Calculated properties

Cl$_{2}$I$_{2}$Tl$_{2}$Zn (P2$_{1}$, monoclinic) | DFT-PBE | formation energy referenced to the P21 phases of Tl$_{2}$ZnI$_{4}$ and Tl$_{2}$ZnCl$_{4}$ 4.793 meV atom⁻¹